When Sc on the Ti site (Sc_Ti) in Al1 Ni1 Ru1 Ti1 (space group P4mm, No. 99) (25% Sc-doped) is calculated with GGA-PBEsol, the a is 3.050 angstrom, the unit-cell edge length c is 5.743 angstrom, the doped-site bond distance d_avg, averaged over the 14 nearest neighbours is 2.793 angstrom and the volume change per atom is 1.792 %. When As substituting for Se (site 2 of 2) in In4TeSe2S (space group P3m1) (12.5% As) is calculated with PBE+D3(BJ), the a is 4.077 angstrom, the unit-cell edge length c is 16.59 angstrom, the doped-site bond distance d_avg, averaged over the 3 nearest neighbours is 2.606 angstrom and the volume change per atom is 0.071 %. We ran GGA-PBEsol on Co1 Ni1 Pd6 (space group P4/mmm, No. 123) and found that its a is 3.788 angstrom, its unit-cell edge length c is 7.609 angstrom, its density is 11.50 g/cm³, its mean nearest-neighbor separation is 2.678 angstrom and its average distance between Ni and its 12 nearest neighbours is 2.686 angstrom. When Ga substituting for Si in YScSi2O7 (space group C2) (1 in 6) is calculated with r²SCAN, the a is 6.690 angstrom, the b-axis lattice constant is 8.786 angstrom, the unit-cell edge length c is 4.746 angstrom, the doped-site bond distance d_avg, averaged over the 4 nearest neighbours is 1.821 angstrom and the volume change per atom is 2.169 %. We ran r²SCAN on ordered Sn0.5Ge0.5 (space group Imm2, No. 44) and found that its a is 4.329 angstrom, its b-axis lattice constant is 4.335 angstrom and its unit-cell edge length c is 30.73 angstrom. In the lab, CuGaSe2 (chalcopyrite, I-42d) shows a density of 5.56 g/cm³. We ran GGA-PBEsol on CGSe (space group P-4m2, No. 115) and found that its a is 3.922 angstrom, its unit-cell edge length c is 5.586 angstrom, its density is 5.628 g/cm³, its mean nearest-neighbor separation is 2.389 angstrom and its average distance between Ga and its 4 nearest neighbours is 2.445 angstrom. We ran r²SCAN on Te on the S site (Te_S) (next to 1 Cd and 3 Mg) in ordered Mg0.5Cd0.5S (space group P3m1, No. 156) (1 in every 18 substituted) and found that its a is 4.121 angstrom, its unit-cell edge length c is 6.670 angstrom, its doped-site bond distance d_avg, averaged over the 4 nearest neighbours is 2.743 angstrom and its volume change per atom is 2.121 %. We ran GGA-PBE on ordered Sb2Se1.5Te1.5 (space group C2/m, No. 12) and found that its a is 21.20 angstrom, its b-axis lattice constant is 4.199 angstrom, its unit-cell edge length c is 7.232 angstrom, its density is 5.734 g/cm³, its mean nearest-neighbor separation is 2.898 angstrom and its interaxial angle β in the conventional cell is 95.46 deg.